| crystal | symmetry | system | functional | remark | result |
|---|---|---|---|---|---|
| Sc₂IrO₆ | P4₂/mnm, tetragonal | - | r2SCAN | - | shear modulus 77 GPa; Young's modulus 205 GPa |
| ScS | P6₃/mmc, hexagonal | (10-10) facet | PET-MAD, on structures that it relaxed and DFT didn't | on (10−10), next to Sc | energy of NH3's fragments side by side by a learned potential, which relaxed the structures -3.26 eV |
| Zr2TiSi | P42/n | (310) surface | r2SCAN | - | surface energy 1.89 J/m2 |
| Zr₂BiN | P6₃/mmc, hexagonal | - | r2SCAN | - | formation energy -1.07 eV/atom |